When He trapped at a vacancy of Os in OsAl [Pm-3m] (He next to 8 Al and 6 Os) is calculated with PBEsol on rescaled r2SCAN geometries (remark: not checked against measurements), the binding energy of interstitial helium to the vacancy excluding ZPE (positive for attraction) is 3.40 eV and the He–vacancy binding energy (relative to interstitial He, positive for attraction, with r2SCAN ZPE correction) is 3.41 eV.